## Li₂CrBr₄ (space group C2/m)
HSE06 results
smallest first-neighbour distance of lithium: 2.686 Å
longest Li–X distance (X = first-shell neighbor): 2.900 Å

## Li₁₄MnCuO₉ (space group P3), +3% biaxial strain in the (0001) plane
r2SCAN results
remark: doubtful: the cells may be in different spin or electronic states, so their differences needn't come from the stated change
smallest first-neighbour distance of lithium: 1.902 Å